Simulation summary

Formula & Space group & System & Method & Remark & Result \\
\hline
the reaction 5/8 Mo3Si(s) + Si2Cl6(g) → 3/8 Mo5Si3(s) + 3/2 SiCl4(g) & - & - & r2SCAN+rVV10//rev-vdW-DF2 & not checked against measurements & reaction energy (electronic) -0.54 eV; Gibbs free energy change at 200 °C for gaseous reactants and products each at 1 bar -0.81 eV; Gibbs free energy change at 300 °C for gaseous reactants and products each at 1 bar -0.86 eV; Gibbs free energy change at 400 °C for gaseous reactants and products each at 1 bar -0.91 eV \\
gas-phase cleavage of SiCl₂(PH₃)⁺ into SiCl₂ and PH₃ with charge retention on PH₃ & - & - & ωB97M-V//ωB97X-D3(BJ) & not checked against measurements & dissociation energy (T = 0 K) 2.16 eV \\
cubic C & Fd3̄m & defect pair of a N substitutional and an As substitutional, charge 0, atom: N with 2 C at 1.38 Å and 1 As at 1.70 Å, part of the defect & PBEsol ΔSCF on r2SCAN geometries & such values missed their lab check & N 1s core-level binding energy shift relative to substitutional N on the C site in charge state +1 -5.26 eV \\
gas-phase reaction AlH(CH3)2 → Al(CH2)(CH3) + H2 & - & - & r2SCAN-D4//PBE0-D3(BJ) & not checked against measurements & molar enthalpy of reaction at 298 K 269.8 kJ/mol \\
N on O's site in amorphous InGaZnO4 of low density (4.75 g/cm³) & - & at an O site originally bonded to Ga at 1.82 Å, In at 2.06 Å, In at 2.11 Å, Fermi level at the conduction band minimum, against ½N2 and ½O2 & HSE06 & a learned potential made the glass; not checked against measurements, and a related check on crystals missed; one site in one model & formation energy in charge state +1 5.73 eV; formation energy in charge state -1 4.39 eV \\
gaseous HI & - & 10 Pa in 100 Pa of N2 & unimolecular rate theory on PBE0-D3(BJ) & the same calculation in ωB97M-V missed its lab check on main-group rates & log10(k_max / s⁻¹) for total one-step unimolecular decomposition at 100 °C, with k_max an upper bound -32.6; log10(k_max / s⁻¹) for total one-step unimolecular decomposition at 200 °C, with k_max an upper bound -24.3; log10(k_max / s⁻¹) for total one-step unimolecular decomposition at 300 °C, with k_max an upper bound -18.9; log10(k_max / s⁻¹) for total one-step unimolecular decomposition at 400 °C, with k_max an upper bound -15.1 \\
amorphous oxide with a metal composition of In:Ga:Zn = 1:3:2 & - & Zn atom (bonded to 5 O; 3.61 Å from the defect) at an O vacancy (charge +2; the missing O was bonded to 2 Ga and 1 Zn; nearest metals Ga at 2.3 Å, Zn at 2.7 Å, Ga at 3.2 Å, Ga at 3.4 Å and Zn at 3.5 Å) & r2SCAN & not checked against measurements; a learned potential made the glass; without the cell's charged background, about 0.2 eV higher per unit of positive charge; with the core hole its sign may differ & Zn 1s binding energy shift in the initial-state approximation, relative to the Zn mean in the pristine film -0.22 eV; change in the atom's initial-state Zn 1s binding energy on introducing the defect -0.05 eV \\
Me-amd adsorbed on Al-terminated θ-CuAl2(001) precovered with 8.2 N per nm² & - & 1.46 nm² cell, Me-amd: N,N'-dimethylacetamidinate & rev-vdW-DF2 & the surface itself rearranges; the search may have missed a lower arrangement of the layer; may include a further rebuilding of the surface & nearest-neighbour N_ads–Al_surf distance 1.92 Å; d_max(C-N) within the adsorbate 1.47 Å; d(C–C) in the adsorbate 1.51 Å \\
the reaction H2* + F* → HF* + H* on Mo(110) precovered with 8.0 O per nm² & - & 1.12 nm² cell & optB88-vdW//rev-vdW-DF2 & not checked against measurements & reaction energy for separately adsorbed reactants and products 0.47 eV \\
the (120) twin boundary in monoclinic ZrO2 & - & - & r2SCAN & - & radius of the largest interstitial hole, to the nearest nucleus 2.16 Å \\
gaseous GeMe3F⁺ & - & doublet, cation of: fluorotrimethylgermane & ωB97X-D3(BJ) & - & ZPE correction 2.988 eV \\
bare W(110) & - & tetrakis(ethylmethylamido)hafnium adsorbed on a full inhibitor layer of trimethoxy(propyl)silane (bound by Si(nPr)(OMe)3 → SiC5H13O2* + CH2O* + ½ H2; 2.0 per nm²), 1.48 nm² cell & r2SCAN+rVV10 & - & interatomic distance of the closest molecule–inhibitor hydrogen–hydrogen pair 2.11 Å; Δz of the precursor's Hf from the undisturbed layer's top heavy atom, positive above it 1.5 Å; Q_Bader(adsorbate) 0.01 e \\
one Rh atom on suspended single-layer 1H-NbS₂ with two vertically aligned S vacancies, one per face & - & where it lands & rev-vdW-DF2 & the same calculation in r2SCAN+rVV10 missed its lab check & absolute out-of-plane displacement from the sheet mid-plane 1.17 Å \\
aminated monoclinic HfO2(001), with 3.8 bridging NH2 and 3.8 bridging OH per nm², after adsorbing 5.7 HCl per nm² & - & 1.05 nm² cell & r2SCAN+rVV10 & a rebuilt layer, which a real surface needn't reach; from a provisional projection; the starting surface has a lower form & mean Cl-Hf ICOHP for added Cl bonded to 2 Hf -2.95 eV; mean ICOBI per Cl–Hf bond, added Cl with 2 Hf neighbors 0.43 \\
tetragonal molybdenum silicide MoSi₂ & I4/mmm & C11b structure, under a constant hydrostatic pressure of 4 GPa, in tension along [100], other stresses relaxed, stress and strain counted from the hydrostatic state & r2SCAN & - & bond length d of the most stretched Si–Si pair at a tensile strain of 12.5% 2.709 Å \\
Si-I & - & defect pair of a C interstitial defect and a C substitutional, charge 0, spin 1, about D2d symmetry, nucleus: Si with 4 Si at 2.35 to 2.36 Å, 7.22 Å from the atom with the most spin, mean of 8 alike & PBEsol on HSE06 geometries & the isotropic part lacks core polarization & isotropic hyperfine interaction with the ²⁹Si nucleus -3.78 MHz; anisotropic part b of the silicon-29 hyperfine interaction (where A∥ = a + 2b) -0.45 MHz \\